transition-state theory on rev-vdW-DF2//r2SCAN+rVV10 run on pristine W(110), reaction MoO2Cl2 → MoO2Cl* + Cl* at a full inhibitor layer of bis(dimethylamino)dimethylsilane (bound by SiMe2(NMe2)2 → SiC4H12N* + C2H6N*; 1.3 per nm²), surface cell area 1.48 nm², p = 10 Pa (remark: not checked against measurements; an upper limit; other bonds change too; with estimated vibrations) finished: log10 of the net rate per site in s⁻¹, ignoring competing reactions (250 °C) = 4.2, log10 of the net rate per site in s⁻¹, ignoring competing reactions (400 °C) = 4.2, log10 of the net rate per site in s⁻¹, ignoring competing reactions (550 °C) = 4.1
transition-state theory on ωB97M-V//r2SCAN+rVV10 run on amorphous SiO₂ with 4.1 OH/nm², reaction O-H* + Mo(MeCp)(CO)2(NO) → O-Mo(CO)2(NO)* + MeCpH (Mo(MeCp)(CO)2(NO) = dicarbonyl(methylcyclopentadienyl)(nitrosyl)molybdenum), surface cell area 1.45 nm², p = 10 Pa (remark: r2SCAN+rVV10 missed its lab check on sticking probabilities; one patch of a glass that a learned potential made; the slab has a lower form) finished: log10 of the net rate per site in s⁻¹, ignoring competing reactions (150 °C) = -10.8, log10 of the net rate per site in s⁻¹, ignoring competing reactions (250 °C) = -8.8, log10 of the net rate per site in s⁻¹, ignoring competing reactions (350 °C) = -7.5, log10 of the net rate per site in s⁻¹, ignoring competing reactions (450 °C) = -6.6
transition-state theory on optB88-vdW//r2SCAN+rVV10 run on amorphous Al2O3 with 7.2 OH per nm², reaction O-H* + MoO2Br2 → O-MoOBr2(OH)*, 1.11 nm² cell, gas at 10 Pa (remark: r2SCAN+rVV10 missed its lab check on sticking probabilities; includes a surface proton's move; one patch of a glass that a learned potential made; the product can fall back, so it assumes a further step that takes 1 s; the slab has a lower form; with estimated vibrations) finished: log10 of the net rate per site in s⁻¹, ignoring competing reactions (150 °C) = -6.0, log10 of the net rate per site in s⁻¹, ignoring competing reactions (250 °C) = -5.0, log10 of the net rate per site in s⁻¹, ignoring competing reactions (350 °C) = -6.1, log10 of the net rate per site in s⁻¹, ignoring competing reactions (450 °C) = -7.2
transition-state theory on optB88-vdW//r2SCAN+rVV10 run on amorphous Si₃N₄ with surface densities of 4.3 NH₂ and 4.3 NH per nm², reaction [C4H10N]H* + RuO4 → [C4H10N]ORuO2(OH)* at a full inhibitor layer of butylamine (bound by BuNH2 → C4H11N*; 1.7 per nm²), surface cell area 1.16 nm², p = 10 Pa (remark: not checked against measurements; its edge-sharing tetrahedra may be unusually reactive; its electronic state is in doubt; one patch of a glass that a learned potential made; the adsorbed precursor is ionized, so this holds only at about one per cell; the slab has a lower form; with estimated vibrations) finished: log10 of the net rate per site in s⁻¹, ignoring competing reactions (150 °C) = 0.6, log10 of the net rate per site in s⁻¹, ignoring competing reactions (250 °C) = 2.6, log10 of the net rate per site in s⁻¹, ignoring competing reactions (350 °C) = 2.6
transition-state theory on optB88-vdW//r2SCAN+rVV10 run on amorphous HfO₂ with 6.7 OH/nm², reaction Si(nBu)(OH)3 → C4H11O3Si* + H* (by O-H scission; Si(nBu)(OH)3 = butyltrihydroxysilane), surface cell area 1.19 nm², p = 10 Pa (remark: r2SCAN+rVV10 missed its lab check on sticking probabilities; one patch of a glass that a learned potential made; other bonds change too; the product can fall back, so it assumes a further step that takes 1 s; the product is barely a minimum) finished: log10 of the net rate per site in s⁻¹, ignoring competing reactions (150 °C) = -3.1, log10 of the net rate per site in s⁻¹, ignoring competing reactions (250 °C) = -2.5, log10 of the net rate per site in s⁻¹, ignoring competing reactions (350 °C) = -3.5, log10 of the net rate per site in s⁻¹, ignoring competing reactions (450 °C) = -5.3
transition-state theory on optB88-vdW//r2SCAN+rVV10 run on TiN(100) (clean surface), reaction [C5H4N]* + RuCp2 → C5H5* + [C5H4N]Ru(C5H5)* (RuCp2 = bis(cyclopentadienyl)ruthenium) at a full inhibitor layer of pyridine (bound by pyridine → C5H4N* + ½ H2; 4.5 per nm²), less one molecule per cell,, surface cell area 1.78 nm², p = 10 Pa (remark: not checked against measurements; a structure isn't fully relaxed; from a constrained structure, not a true saddle; the final products' energy is unknown; with estimated vibrations) finished: log10 of the net rate per site in s⁻¹, ignoring competing reactions (150 °C) = -69.3, log10 of the net rate per site in s⁻¹, ignoring competing reactions (250 °C) = -56.0, log10 of the net rate per site in s⁻¹, ignoring competing reactions (350 °C) = -47.0
transition-state theory on r2SCAN+rVV10 run on bare Cu(111), reaction HfCp2Cl2 → Hf(C5H5)2Cl* + Cl* (HfCp2Cl2 = dichlorobis(cyclopentadienyl)hafnium) at a full inhibitor layer of butanethiol (bound by BuSH → C4H9S* + ½ H2; 6.1 per nm²), less one molecule per cell,, 1.48 nm² cell, gas at 10 Pa (remark: not checked against measurements; a product has no bond to the surface, and might desorb; a surface atom is drawn up, over an unknown barrier; an unconfirmed saddle; its electronic state is in doubt; the inhibitors move aside, over an unknown barrier; the product can fall back, so it assumes a further step that takes 1 s; with estimated vibrations) finished: log10 of the net rate per site in s⁻¹, ignoring competing reactions (150 °C) = -27.0, log10 of the net rate per site in s⁻¹, ignoring competing reactions (250 °C) = -24.4, log10 of the net rate per site in s⁻¹, ignoring competing reactions (350 °C) = -22.6
transition-state theory on optB88-vdW//r2SCAN+rVV10 run on pristine Ru(0001), reaction Ru(tmm)(CO)3 → C7H5O3Ru* + H* (by C-H scission; Ru(tmm)(CO)3 = tricarbonyl(trimethylenemethane)ruthenium) at a full inhibitor layer of pentanenitrile (bound by BuCN → C5H8N* + ½ H2; 2.5 per nm²), less one molecule per cell,, surface cell area 1.57 nm², p = 10 Pa (remark: not checked against measurements; assumes that the H is carried off; with estimated vibrations) finished: log10 of the net rate per site in s⁻¹, ignoring competing reactions (150 °C) = 4.2, log10 of the net rate per site in s⁻¹, ignoring competing reactions (250 °C) = 4.2, log10 of the net rate per site in s⁻¹, ignoring competing reactions (350 °C) = 4.1